Simulation summary

| crystal | symmetry | theory | result | observed |
|---|---|---|---|---|
| K2MgWO2(PO4)2 | P1 | r²SCAN | ρ_calc 3.73 g/cm³; E_compound − E_competing phases -17 meV atom⁻¹; cohesive energy of the solid 5.48 eV/atom | - |
| Sc6Ir5Zn | Immm | r²SCAN | ρ_calc 10.68 g/cm³; E_compound − E_competing phases 7 meV atom⁻¹; cohesive energy of the solid 6.12 eV/atom; density of states at the Fermi level 0.37 per eV per atom | - |
| Nb4GaB | Cmcm | r²SCAN | ρ_calc 8.16 g/cm³; E_compound − E_competing phases 98 meV atom⁻¹; cohesive energy of the solid 6.18 eV/atom; density of states at the Fermi level 0.51 per eV per atom | - |
| CuGaTeS | Cc | r²SCAN | ρ_calc 5.38 g/cm³; E_compound − E_competing phases 40 meV atom⁻¹; cohesive energy of the solid 3.48 eV/atom | - |
| Y4BSe3 | Cmmm | r²SCAN | ρ_calc 5.43 g/cm³; E_compound − E_competing phases 12 meV atom⁻¹; density of states at the Fermi level 0.25 per eV per atom | - |
| Ba16Mn7GaO32 | C2/m | r²SCAN+U | ρ_calc 6.36 g/cm³; E_compound − E_competing phases 30 meV atom⁻¹; density of states at the Fermi level 0.29 per eV per atom | - |
| Gd4Si3S12 | P21/c | r²SCAN | ρ_calc 4.08 g/cm³; E_compound − E_competing phases -23 meV atom⁻¹; cohesive energy of the solid 5.07 eV/atom | density = 4.185 g/cm³ (monoclinic, single crystal, calculated from X-ray cell) |
| Pd3Al | Pm-3m | r²SCAN | ρ_calc 9.91 g/cm³; cohesive energy of the solid 4.57 eV/atom; density of states at the Fermi level 0.739 per eV per atom | - |
| Ag8CrSn3Te4S8 | Fmm2 | r²SCAN+rVV10 | ρ_calc 5.43 g/cm³; E_compound − E_competing phases 131 meV atom⁻¹; cohesive energy of the solid 3.32 eV/atom | - |
| cubic ZrN | - | r²SCANh | ρ_calc 7.29 g/cm³; E_compound − E_competing phases 29 meV atom⁻¹ | density = 7.37 g/cm³ |
| CdGeN2 | Pna21 | r²SCAN | ρ_calc 6.72 g/cm³; E_compound − E_competing phases -10 meV atom⁻¹; cohesive energy of the solid 3.72 eV/atom | - |
| CuAl3As2Se2 | P-4m2 | r²SCAN | ρ_calc 4.22 g/cm³; E_compound − E_competing phases 10 meV atom⁻¹; cohesive energy of the solid 3.86 eV/atom | - |
| BeCdSn2As4 | I-4 | r²SCAN | ρ_calc 5.44 g/cm³; E_compound − E_competing phases 23 meV atom⁻¹; cohesive energy of the solid 3.06 eV/atom | - |
| SrCaPb | Pnma | r²SCAN | ρ_calc 5.20 g/cm³; E_compound − E_competing phases -34 meV atom⁻¹; cohesive energy of the solid 3.00 eV/atom | - |
| La7PdNb24O72 | P1 | r²SCAN | ρ_calc 5.07 g/cm³; E_compound − E_competing phases 34 meV atom⁻¹; cohesive energy of the solid 6.77 eV/atom | - |
| Ti2SiAs3 | P-4m2 | r²SCAN | ρ_calc 5.98 g/cm³; E_compound − E_competing phases 77 meV atom⁻¹; cohesive energy of the solid 4.45 eV/atom; density of states at the Fermi level 0.29 per eV per atom | - |
| Nb2Ir6B | Fm-3m | r²SCAN | ρ_calc 17.63 g/cm³; E_compound − E_competing phases 99 meV atom⁻¹; cohesive energy of the solid 7.40 eV/atom; density of states at the Fermi level 0.51 per eV per atom | - |
| hexagonal GaTe | P63/mmc | r²SCAN+rVV10 | ρ_calc 5.36 g/cm³; E_compound − E_competing phases -83 meV atom⁻¹; cohesive energy of the solid 3.16 eV/atom | GaTe (monoclinic, C2/m): density = 5.44 g/cm³ |
| CuPd16Se31 | P1 | r²SCAN | ρ_calc 7.08 g/cm³; E_compound − E_competing phases 42 meV atom⁻¹; cohesive energy of the solid 3.36 eV/atom; density of states at the Fermi level 0.22 per eV per atom | - |
| SrNi2P4 | Fddd | r²SCAN | ρ_calc 4.68 g/cm³; E_compound − E_competing phases -27 meV atom⁻¹; cohesive energy of the solid 4.25 eV/atom; density of states at the Fermi level 0.34 per eV per atom | - |
| Pt3In2 | P63/mmc | r²SCAN+rVV10 | ρ_calc 14.56 g/cm³; E_compound − E_competing phases -25 meV atom⁻¹; cohesive energy of the solid 5.30 eV/atom; density of states at the Fermi level 0.14 per eV per atom | - |
| CaOs2P2 | I4/mmm | r²SCAN+rVV10 | ρ_calc 10.02 g/cm³; E_compound − E_competing phases -28 meV atom⁻¹; cohesive energy of the solid 5.99 eV/atom; density of states at the Fermi level 0.26 per eV per atom | - |
| CdSnAsP | Cc | r²SCAN+rVV10 | ρ_calc 5.27 g/cm³; E_compound − E_competing phases 2 meV atom⁻¹; cohesive energy of the solid 3.02 eV/atom | - |
| BaCu5P3 | Cmcm | r²SCAN | ρ_calc 6.47 g/cm³; E_compound − E_competing phases 17 meV atom⁻¹; cohesive energy of the solid 3.95 eV/atom; density of states at the Fermi level 0.36 per eV per atom | - |